Calculated properties

GGA-PBEsol predicts that monoclinic Rh-Cu-Ga compound Rh3CuGa4 (C2/m, no. 12) has a N(E) within ~0.4 eV of EF of 0.328 states/eV per atom.
optB88-vdW gives a zinc-for-germanium substitution (4-fold site) in monoclinic titanium iridium germanide (Ti2IrGe2) (C2/m, no. 12) (1-in-12 replacement) a N(E) within ~0.4 eV of EF of 0.650 states/eV per atom.
GGA-PBEsol predicts that a neutral Ti-on-Rh antisite (next to 4 Rh and 8 Ti) in Ti2TaRh3 (P4/mmm) (24-atom cell) has a N(E) within ~0.4 eV of EF of 0.902 states/eV per atom.
GGA-PBEsol predicts that Pt2CuAl3 (P-4m2) has a N(E) within ~0.4 eV of EF of 0.392 states/eV per atom.